DFT results

According to PET-OMat-S (machine-learned potential), orthorhombic MoRuRhCo (space group Pmm2, #25) has a mixing energy relative to MoRu$_{2}$Co and MoRh$_{2}$Co in the Pmm2 structure of -7.389 meV atom⁻¹.